[LAK ΔSCF on r2SCAN geometries] a-InGaZnO₄, O atom (neighbours Zn at 1.94 Å (which has 4 O), Zn at 1.95 Å (4 O), Zn at 2.06 Å (5 O), In at 2.51 Å (6 O); 3.32 Å from the defect) at an O vacancy (charge 0; the missing O was bonded to 2 In and 2 Zn; nearest metals In at 1.7 Å, Zn at 1.8 Å, In at 2.4 Å, Ga at 3.0 Å and Zn at 3.5 Å) (remark: not checked against measurements; a learned potential made the glass; includes a lasting rearrangement of the glass): O 1s binding energy relative to the average for oxygen in the defect-free film = -0.72 eV